According to DFT (PBEsol), the (100) surface of Sc2ZrIn (space group I-4m2) (4.3 Å film) has a surface energy γ of 1.35 J/m2.

According to HSE06+D3(BJ), a nanosheet of HfSTe (space group Pm) (1 layer) (remark: doubtful: the cells may differ in a second way, such as a distortion that only some of them made, so their differences needn't come from the stated change) has a calculated minimum direct energy gap of 0.914 eV.

According to DFT (PBEsol), NiAg₂Al₄ (space group I4mm) has a density of electronic states g(E) within roughly 0.2 eV on either side of the Fermi level of 0.400 states/eV per atom.

At the PET-MAD-S 1.6 (machine-learned potential) level, InGa₄AlAs₂N₄ (space group P1) shows a polycrystalline transverse sound velocity of 3.398 km s⁻¹ and a θD from the mean sound velocity of 459.0 K.

At the DFT-LDA level, As substituting for S in Ag2HgSnS2Se2 (space group C2) (1 in 8) (remark: doubtful: it includes the strain energy of another functional's geometry) shows a substitution energy of 1.13 eV.

At the optB88-vdW level, the (111) surface of Y6In2C (space group Fm-3m) (16.8 Å film) shows an electron work function of 3.82 eV.

According to r²SCAN+SOC, neutral V_Zr (site 1 of 2) in Zr₆GaAl (space group P-6m2) (24-atom cell) has a density of electronic states g(E) within roughly 0.4 eV on either side of the Fermi level of 0.889 states/eV per atom.

At the OFR2 level, a (110)-oriented orthorhombic palladium monosilicide surface (7.3 Å film) shows an electron work function of 4.58 eV.